O⁻ formation from gaseous WO2I by electron-induced ion-pair dissociation, leaving WOI⁺ / ωB97M-V//ωB97X-D3(BJ) (remark: not checked against measurements) / thermochemical reaction threshold ΔE(0 K) 13.74 eV
gas-phase dissociative electron attachment e⁻ + Zr(OMe)3 → Zr(OMe)2⁻ + OCH3 / CCSD(T)//ωB97X-D3(BJ) (remark: not checked against measurements) / thermochemical reaction threshold ΔE(0 K) 4.54 eV
the gas-phase dissociative ionization e⁻ + RhCp(CO)(NCMe) → RhCp(CO)⁺ + MeCN + 2 e⁻, NCMe: acetonitrile / ωB97M-V//ωB97X-D3(BJ) (remark: not checked against measurements) / thermochemical reaction threshold ΔE(0 K) 7.99 eV
electron-impact dissociative attachment of ZrH2Cl2 gas forming ZrH2Cl and Cl⁻ / PBE0-D3(BJ)//ωB97X-D3(BJ) (remark: not checked against measurements; a structure keeps a stray imaginary mode) / thermochemical reaction threshold ΔE(0 K) 1.65 eV
the gas-phase ion-pair formation e⁻ + SiF2Cl2 → SiF2Cl⁺ + Cl⁻ + e⁻ / r2SCAN-D4//ωB97X-D3(BJ) (remark: not checked against measurements) / thermochemical reaction threshold ΔE(0 K) 9.93 eV
gas-phase DEA reaction ZnClBr + e⁻ → ZnCl⁻ + Br / PBE0-D3(BJ)//ωB97X-D3(BJ) (remark: not checked against measurements) / thermochemical reaction threshold ΔE(0 K) 1.76 eV
appearance of F⁺ from gaseous CHF2CHF under electron impact (co-products: CHF2CH + 2 e⁻), parent molecule: 1,2,2-trifluoroethyl radical / CCSD(T)//ωB97X-D3(BJ) (remark: not checked against measurements) / thermochemical reaction threshold ΔE(0 K) 22.46 eV
gas-phase dissociative ionization e⁻ + GaMe3(PH3) → GaMe2(PH3) + CH3⁺ + 2 e⁻ / PBE0-D3(BJ)//ωB97X-D3(BJ) (remark: not checked against measurements) / thermochemical reaction threshold ΔE(0 K) 13.09 eV
the gas-phase ion-pair formation e⁻ + TaF5(C2H4) → TaF5⁻ + C2H4⁺ + e⁻ / PBE0-D3(BJ)//ωB97X-D3(BJ) (remark: not checked against measurements) / thermochemical reaction threshold ΔE(0 K) 9.51 eV
appearance of H⁺ from gaseous AlH3 under electron impact (co-products: AlH2 + 2 e⁻) / ωB97M-V//ωB97X-D3(BJ) (remark: not checked against measurements) / thermochemical reaction threshold ΔE(0 K) 17.09 eV
gas-phase reaction e + CoCl2(OH) → OH⁺ + CoCl2 + 2e / PBE0-D3(BJ)//ωB97X-D3(BJ) (remark: not checked against measurements) / thermochemical reaction threshold ΔE(0 K) 14.91 eV
the gas-phase dissociative ionization e⁻ + HNiPr2 → (CH3)2CHNHCH(CH2)CH3⁺ (rearranged) + H + 2 e⁻, parent molecule: diisopropylamine / CCSD(T)//ωB97X-D3(BJ) / thermochemical reaction threshold ΔE(0 K) 8.66 eV
gas-phase dissociative ionization e⁻ + SnMe2(NH2) → SnMe(NH2)⁺ + CH3 + 2 e⁻ / r2SCAN-D4//ωB97X-D3(BJ) (remark: not checked against measurements) / thermochemical reaction threshold ΔE(0 K) 9.06 eV
gas-phase dissociative ionization e⁻ + ZnEt(NCO) → Zn(NCO) + C2H5⁺ + 2 e⁻ / B2GP-PLYP-D3(BJ)//ωB97X-D3(BJ) (remark: not checked against measurements) / thermochemical reaction threshold ΔE(0 K) 11.10 eV
electron-impact dissociative attachment of Ge(GeH3)Cl3 gas forming Ge(GeH3)Cl2 and Cl⁻ / ωB97M-V//ωB97X-D3(BJ) (remark: not checked against measurements) / thermochemical reaction threshold ΔE(0 K) 0.25 eV
dissociative electron attachment to gas-phase FeF2(CO)3 producing FeF2(CO)2⁻ and CO / PBE0-D3(BJ)//ωB97X-D3(BJ) (remark: not checked against measurements; a ground state's spin is unsure) / thermochemical reaction threshold ΔE(0 K) -1.81 eV
appearance of I⁺ from gaseous ICN under electron impact (co-products: CN + 2 e⁻), parent molecule: cyanogen iodide / B2GP-PLYP-D3(BJ)//ωB97X-D3(BJ) (remark: this method's mean absolute error is over its lab check's limit) / thermochemical reaction threshold ΔE(0 K) 13.71 eV
gas-phase DEA reaction AsO2Cl + e⁻ → AsOCl⁻ + O / B2GP-PLYP-D3(BJ)//ωB97X-D3(BJ) (remark: not checked against measurements) / thermochemical reaction threshold ΔE(0 K) 1.09 eV
gas-phase dissociative electron attachment e⁻ + SnMe2F2 → SnMeF2⁻ + CH3 / PBE0-D3(BJ)//ωB97X-D3(BJ) (remark: not checked against measurements) / thermochemical reaction threshold ΔE(0 K) 0.10 eV
Br-atom loss on electron ionization of gaseous WCl2Br2 (products: WCl2Br⁺ + Br + 2 e⁻) / B2GP-PLYP-D3(BJ)//ωB97X-D3(BJ) (remark: not checked against measurements; a ground state's spin is unsure) / thermochemical reaction threshold ΔE(0 K) 11.42 eV
the gas-phase dissociative electron attachment e⁻ + H2NCH2CH2NH2 → NH2CH2CH2 + NH2⁻, parent molecule: ethylenediamine / ωB97M-V//ωB97X-D3(BJ) (remark: not checked against measurements) / thermochemical reaction threshold ΔE(0 K) 3.00 eV
electron-impact dissociative attachment of IrH2F2 gas forming IrHF2 and H⁻ / ωB97M-V//ωB97X-D3(BJ) (remark: not checked against measurements) / thermochemical reaction threshold ΔE(0 K) 1.77 eV
gas-phase dissociative ionization e⁻ + MoCl3(NCMe)2 → MoCl2(NCMe)2⁺ + Cl + 2 e⁻, NCMe: acetonitrile / r2SCAN-D4//ωB97X-D3(BJ) (remark: not checked against measurements) / thermochemical reaction threshold ΔE(0 K) 9.59 eV
the gas-phase dissociative ionization e⁻ + SiF2ClBr → SiF2Cl + Br⁺ + 2 e⁻ / r2SCAN-D4//ωB97X-D3(BJ) (remark: not checked against measurements) / thermochemical reaction threshold ΔE(0 K) 15.88 eV
appearance of Br⁺ from gaseous SbBr2 under electron impact (co-products: SbBr + 2 e⁻) / r2SCAN-D4//ωB97X-D3(BJ) (remark: not checked against measurements) / thermochemical reaction threshold ΔE(0 K) 14.56 eV
the gas-phase dissociative ionization e⁻ + CHF=CF → C2HF⁺ + F + 2 e⁻, parent molecule: 1,2-difluorovinyl radical / B2GP-PLYP-D3(BJ)//ωB97X-D3(BJ) (remark: not checked against measurements) / thermochemical reaction threshold ΔE(0 K) 13.36 eV
gas-phase dissociative ionization e⁻ + GaMe(PH3) → GaMe + PH3⁺ + 2 e⁻ / B2GP-PLYP-D3(BJ)//ωB97X-D3(BJ) (remark: not checked against measurements) / thermochemical reaction threshold ΔE(0 K) 9.83 eV
the gas-phase dissociative ionization e⁻ + RuO2Br → RuO2 + Br⁺ + 2 e⁻ / CCSD(T)//ωB97X-D3(BJ) (remark: not checked against measurements; some of this molecule's thresholds have a large triples correction) / thermochemical reaction threshold ΔE(0 K) 14.49 eV
the gas-phase dissociative ionization e⁻ + Ir(MeCp)2 → Ir(MeCp) + MeCp⁺ + 2 e⁻ / PBE0-D3(BJ)//ωB97X-D3(BJ) (remark: not checked against measurements; a ground state's spin is unsure) / thermochemical reaction threshold ΔE(0 K) 12.51 eV
gas-phase dissociative electron attachment e⁻ + SnMeEt → SnMe + C2H5⁻ / r2SCAN-D4//ωB97X-D3(BJ) (remark: not checked against measurements) / thermochemical reaction threshold ΔE(0 K) 2.37 eV
the gas-phase dissociative ionization e⁻ + BFBr → BBr + F⁺ + 2 e⁻ / B2GP-PLYP-D3(BJ)//ωB97X-D3(BJ) (remark: not checked against measurements) / thermochemical reaction threshold ΔE(0 K) 22.94 eV
Cl⁻ formation from gaseous IrCl2(NH2) by electron-induced ion-pair dissociation, leaving IrCl(NH2)⁺ / ωB97M-V//ωB97X-D3(BJ) (remark: not checked against measurements) / thermochemical reaction threshold ΔE(0 K) 8.31 eV